DFT results

| crystal | system | method | remark | zero-point-energy correction to the energy barrier from the initial state of the path [eV] | ZPE(TS) − ZPE(separated reactants) [eV] |
|---|---|---|---|---|---|
| α-cristobalite SiO$_{2}$(101) surface with a single-silanol density of 4.9 nm⁻² | reaction O-H* + V(NEtMe)4 → O-V(NEtMe)3* + HNEtMe (first ligand exchange), surface cell area 1.63 nm² | r²SCAN+rVV10 | the saddle covers only a later part of the step | 0.00 | 0.07 |